r2SCAN meta-GGA gives Ru2CrSi [Fm-3m] a mean atoms-in-molecules (AIM) basin volume for Ru of 15.5 Å^3, a mean atoms-in-molecules (AIM) basin volume for Cr of 8.9 Å^3 and a mean atoms-in-molecules (AIM) basin volume for Si of 10.8 Å^3.